Simulation summary

According to r²SCAN-D4//ωB97X-D3(BJ), the gas-phase dissociative electron attachment e⁻ + SiH3(CF3) → SiH2(CF3)⁻ + H (remark: not checked against measurements) has a thermochemical threshold energy at 0 K of 1.69 eV.

At the r²SCAN+rVV10 + transition-state theory with a kT/h prefactor level, a germanium dangling bond with two Si back-bonds and one Ge back-bond near the SiO2/Si0.5Ge0.5(001) interface, Si0.5Ge0.5 relaxed (0.9 Å into the Si0.5Ge0.5 from interface 1, total charge 0, reaction: Ge• + HF → Ge-F + H) (remark: one path at one site in one model; the released atom ends up bonded, not free; not checked against measurements) shows a log10 of the zero-point-corrected forward rate per second (at 125 °C) of 0.4 and a log10 of the zero-point-corrected forward rate per second (at 400 °C) of 5.7.

According to r2SCAN, substitutional magnesium in diamond cubic silicon (μ_tot(q = 0) = 2 μB, μ_tot(q = -1) = 1 μB) (remark: the spin is unsure; the carrier changes its orbital on the way; from an extrapolated curve; such barriers missed their lab check, and real ones can be far lower) has a classical capture barrier from the configuration-coordinate curves (hole capture at charge -1) of 0.47 eV.

At the RPBE on r²SCAN geometries level, a vacancy of W in amorphous Ni55W45 (mean over sites) (remark: not checked against measurements; a learned potential made the glass; only 1 site gave a value; sites were chosen for an easy hop of the host's atom) shows a barrier for a neighbouring W atom to hop in of 0.91 eV.

At the B2GP-PLYP-D3(BJ)//ωB97X-D3(BJ) level, electron-impact dissociative attachment of CHBr gas forming CH and Br⁻ (remark: not checked against measurements; a ground state's spin is unsure) shows a thermochemical threshold energy at 0 K of 0.01 eV.

According to ωB97M-V//ωB97X-D3(BJ), the gas-phase dissociation CHF2OCH3⁺ → CHF2O⁺ (rearranged) + CH3 (parent molecule: difluoromethyl methyl ether) (remark: not checked against measurements) has a dissociation energy at 0 K of 0.24 eV.

According to r²SCAN+rVV10//rev-vdW-DF2, the reaction cyclo[C(CH3)N(CH3)SiN(CH3)]* → SiN(C(CH3)(NCH3))(CH3)* on Ir(111) (remark: the same calculation in rev-vdW-DF2 missed its lab check) has an activation barrier from the adsorbed reactant of 0.68 eV.

According to r²SCAN+rVV10//rev-vdW-DF2, the reaction cyclo[C(CHCH3)CHCHCHCH]* → cyclo[C(CHCH2)CHCHCHCH]* + H* on Mo(110) (remark: not checked against measurements) has a reaction energy (each species adsorbed separately) of -0.88 eV.

According to r2SCAN, an O atom (bonded to 2 Ga and 2 Zn; 3.69 Å from the defect) at interstitial H (charge -1; as a hydroxyl; nearest metals Ga at 2.5 Å, Ga at 2.5 Å, Zn at 2.9 Å, Ga at 3.0 Å and Ga at 3.2 Å) in non-crystalline Ga-Zn oxide of metal composition Ga:Zn = 2:1 (remark: not checked against measurements; a learned potential made the glass; metals trap two of the electrons, and in HSE06 such forms are almost never as stable as charge +1; includes a lasting rearrangement of the glass; without the cell's charged background, about 0.2 eV higher per unit of positive charge; with the core hole its sign may differ) has an initial-state O 1s binding-energy shift (relative to its element's mean in the defect-free film) of 0.94 eV and an initial-state O 1s binding-energy shift (relative to the same atom without the defect) of 0.01 eV.

At the r²SCAN+rVV10 level, a full inhibitor layer of pentanenitrile (bound by BuCN → C5H8N* + ½ H2) on bare Ru(0001) (1.57 nm² cell, 2.5 molecules per nm²) shows a diameter of the widest opening once the most weakly held molecule is removed of 4.7 Å, a fraction of the surface covered by the molecules' van der Waals spheres of 0.85, a diameter of the widest opening of 2.6 Å and a mean height of the molecules' top atoms above the surface of 4.1 Å.

According to LAK on r²SCAN geometries, an O atom (bonded to 1 In and 2 Ga; 3.89 Å from the defect) at an O vacancy holding one H (charge -1; as H on metal; the missing O was bonded to 1 In, 1 Ga and 2 Zn; nearest metals Ga at 1.9 Å, Zn at 2.0 Å, In at 2.2 Å, Zn at 2.7 Å and Ga at 3.5 Å) in low-density a-InGaZnO4 (ρ = 5.53 g/cm³) (remark: such values missed their lab check; a learned potential made the glass; it may ionize in a larger cell; metals trap two of the electrons, and in HSE06 such forms are almost never as stable as charge +1) has a quadrupole coupling C_Q of ¹⁷O of 5.24 MHz.

According to r2SCAN, R3m InGaZnO4 with 25% of the Ga atoms replaced by Ta (3.1×10²¹ cm⁻³) (crystal with Ga and Zn in separate layers, periodic array of neutral dopants, at the undoped r2SCAN lattice, site symmetry 3m) (remark: not checked against measurements) has a mean nearest-neighbor distance of Ta of 1.949 Å, a shortest nearest-neighbor distance of Ta of 1.911 Å, a longest nearest-neighbor distance of Ta of 2.027 Å, a displacement of Ta from the lattice site of 0.01 Å, a magnetic moment per dopant of 0.60 μB and a mean nearest-neighbor distance of the replaced atom in the undoped host of 1.932 Å.